r2SCAN+D3(BJ) run on ZrGeO4 in P4/nbm, +2% biaxial strain in the (001) plane, other dimensions held (remark: doubtful) finished: conduction-band effective mass = 1.79 m_0
HSE06+D3 run on massicot (plumbous oxide) finished: conduction-band effective mass = 0.37 m_0
r2SCAN+D3(BJ) run on C12H8O4S4 in C2221, under biaxial strain of -2.4% in the (001) plane finished: conduction-band effective mass = 1.59 m_0
r2SCAN+D4 run on C14H10Ga2Cl4O4 in P-1 (remark: doubtful) finished: conduction-band effective mass = 5.82 m_0